Li2ZnO2 (space group R-3m); r2SCAN; formation energy: -1.71 eV/atom
rhombohedral HfTi2Ni9 (space group #166); r2SCAN; density: 9.41 g/cm³; energy above competing phases: 11 meV/atom; cohesive energy: 5.27 eV/atom; states at Fermi level: 0.18 per eV per atom
orthorhombic LaAuAl (space group #62); PBEsol; volume: 22.2 Å³/atom
orthorhombic NaAg(NO2)2 (space group #25); r2SCAN; formation energy: -0.53 eV/atom
rhombohedral Li4PtCdGe2 (space group #160); r2SCAN; Young's modulus: 86 GPa
monoclinic Li2Mg4NiMnO8 (space group #12); r2SCAN+rVV10; volume: 8.7 Å³/atom
Sc2Rh3Ge5 (space group Cmc21); r2SCAN; magnetic moment: 0.00 μB/atom
monoclinic EuSbO4 (space group #13); r2SCAN; formation energy: -2.28 eV/atom